Ag2ZnGeTe4 (I-4) / AMSET (on r2SCAN's bands) / electron mobility μ_n in the solar cell: 2911.5 cm²/Vs / hole mobility (μ_h) of the cell's absorber: 257.5 cm²/Vs
Ge2SeS (P-1), light: sun, lifetime: 1, gap: HSE06, bands: semilocal / AMSET (on r2SCAN's bands) / electron mobility μ_n in the solar cell: 206.8 cm²/Vs / hole mobility (μ_h) of the cell's absorber: 29.0 cm²/Vs
cadmium zinc selenide Cd2ZnSe3 (No. 44) / AMSET (on r2SCAN's bands) / electron mobility μ_n in the solar cell: 483.5 cm²/Vs / hole mobility (μ_h) of the cell's absorber: 27.9 cm²/Vs
Na3BiO3 (I-43m) / AMSET (on r2SCAN's bands) / electron mobility μ_n in the solar cell: 2.0 cm²/Vs / hole mobility (μ_h) of the cell's absorber: 0.6 cm²/Vs
PtSe (P42/mmc) / AMSET (on r2SCAN's bands) / electron mobility μ_n in the solar cell: 98.4 cm²/Vs / hole mobility (μ_h) of the cell's absorber: 93.3 cm²/Vs
Sr5Bi2Te2S6 (P-3m1) / AMSET (on r2SCAN's bands) / electron mobility μ_n in the solar cell: 106.0 cm²/Vs / hole mobility (μ_h) of the cell's absorber: 16.3 cm²/Vs
AlGeTe (No. 166) / AMSET (on r2SCAN's bands) / electron mobility μ_n in the solar cell: 3343.4 cm²/Vs / hole mobility (μ_h) of the cell's absorber: 383.4 cm²/Vs
orthorhombic Sb2Se3 / AMSET (on r2SCAN's bands) / electron mobility μ_n in the solar cell: 46.9 cm²/Vs / hole mobility (μ_h) of the cell's absorber: 12.0 cm²/Vs
sodium bismuth oxide Na3BiO4 (No. 13) / AMSET (on r2SCAN's bands) / electron mobility μ_n in the solar cell: 42.4 cm²/Vs / hole mobility (μ_h) of the cell's absorber: 1.0 cm²/Vs
wurtzite GaN / AMSET (on r2SCAN's bands) / electron mobility μ_n in the solar cell: 1656.9 cm²/Vs / hole mobility (μ_h) of the cell's absorber: 81.7 cm²/Vs
Ga3AlN4 (Pm) / AMSET (on r2SCAN's bands) / electron mobility μ_n in the solar cell: 1217.1 cm²/Vs / hole mobility (μ_h) of the cell's absorber: 76.5 cm²/Vs
rutile SnO2 / AMSET (on r2SCAN's bands) / electron mobility μ_n in the solar cell: 325.1 cm²/Vs / hole mobility (μ_h) of the cell's absorber: 17.3 cm²/Vs
Mg3MoN4 (Pmn21) / AMSET (on r2SCAN's bands) / electron mobility μ_n in the solar cell: 9.1 cm²/Vs / hole mobility (μ_h) of the cell's absorber: 9.7 cm²/Vs
tetragonal TlInTe2 (I4/mcm) / AMSET (on r2SCAN's bands) / electron mobility μ_n in the solar cell: 94.7 cm²/Vs / hole mobility (μ_h) of the cell's absorber: 28.2 cm²/Vs
Ba3(AsO4)2 (No. 166) / AMSET (on r2SCAN's bands) / electron mobility μ_n in the solar cell: 16.2 cm²/Vs / hole mobility (μ_h) of the cell's absorber: 0.6 cm²/Vs
ordered Ga0.75Al0.25Se (No. 186) / AMSET (on r2SCAN's bands) / electron mobility μ_n in the solar cell: 91.2 cm²/Vs / hole mobility (μ_h) of the cell's absorber: 77.4 cm²/Vs
Cu3Ga3Te4Se2 (No. 5) / AMSET (on r2SCAN's bands) / electron mobility μ_n in the solar cell: 2646.2 cm²/Vs / hole mobility (μ_h) of the cell's absorber: 186.1 cm²/Vs
corundum-type In2O3 (No. 167), light: lamp, lifetime: 1, gap: HSE06, bands: semilocal / AMSET (on r2SCAN's bands) / electron mobility μ_n in the solar cell: 432.3 cm²/Vs / hole mobility (μ_h) of the cell's absorber: 9.3 cm²/Vs
ZnAs2 (P21/c) / AMSET (on r2SCAN's bands) / electron mobility μ_n in the solar cell: 1196.9 cm²/Vs / hole mobility (μ_h) of the cell's absorber: 343.4 cm²/Vs
chalcopyrite CdSiAs2, light: lamp, lifetime: 1, gap: G0W0, bands: semilocal / AMSET (on r2SCAN's bands) / electron mobility μ_n in the solar cell: 2395.4 cm²/Vs / hole mobility (μ_h) of the cell's absorber: 368.2 cm²/Vs
CdAs2 (I4122) / AMSET (on r2SCAN's bands) / electron mobility μ_n in the solar cell: 272.7 cm²/Vs / hole mobility (μ_h) of the cell's absorber: 58.5 cm²/Vs
RuSi4P4 (P1), light: lamp, lifetime: 1, gap: G0W0, bands: semilocal / AMSET (on r2SCAN's bands) / electron mobility μ_n in the solar cell: 401.4 cm²/Vs / hole mobility (μ_h) of the cell's absorber: 93.5 cm²/Vs
MgGa2GeN4 (No. 121) / AMSET (on r2SCAN's bands) / electron mobility μ_n in the solar cell: 1198.5 cm²/Vs / hole mobility (μ_h) of the cell's absorber: 72.3 cm²/Vs
Er3ScS6 (P21/m) / AMSET (on r2SCAN's bands) / electron mobility μ_n in the solar cell: 20.7 cm²/Vs / hole mobility (μ_h) of the cell's absorber: 26.7 cm²/Vs